Q: What does r²SCAN give for dissolved Li in CuAl2 (I4/mcm) (rich limits set by the pure elements or spontaneous vacancies, ignoring other compounds) (remark: this method missed its lab check; this route is in doubt)?
A: The equilibrium activation energy of diffusion by Al vacancies, from its most stable site (Cu-rich) is 1.60 eV and the equilibrium activation energy of diffusion by Al vacancies, from its most stable site (Al-rich) is 1.84 eV.

Q: What does r²SCAN give for Ni impurity in TiAl₃ (I4/mmm) (rich conditions defined by equilibrium with the elemental solids or by vacancy formation energies falling to zero, other intermetallic or compound phases disregarded) (remark: this method missed its lab check; this route is in doubt)?
A: The equilibrium activation energy of diffusion by Al vacancies, from its most stable site (Ti-rich) is 3.10 eV and the equilibrium activation energy of diffusion by Al vacancies, from its most stable site (Al-rich) is 4.59 eV.

Task: estimate the PBEsol on r2SCAN geometries result for Ge impurity in Al₃Sc (Pm3̄m) (rich conditions defined by equilibrium with the elemental solids or by vacancy formation energies falling to zero, other intermetallic or compound phases disregarded) (remark: the same calculation in r2SCAN missed its lab check).
Answer: equilibrium activation energy of diffusion by Al vacancies, from its most stable site (Al-rich) 2.47 eV and equilibrium activation energy of diffusion by Al vacancies, from its most stable site (Sc-rich) 1.84 eV

Q: What does RPBE on r2SCAN geometries give for Fe impurity in NiAl (Pm3̄m) (rich conditions defined by equilibrium with the elemental solids or by vacancy formation energies falling to zero, other intermetallic or compound phases disregarded) (remark: the same calculation in r2SCAN missed its lab check)?
A: The equilibrium activation energy of diffusion by Al vacancies, from its most stable site (Ni-rich) is 2.79 eV and the equilibrium activation energy of diffusion by Al vacancies, from its most stable site (Al-rich) is 5.29 eV.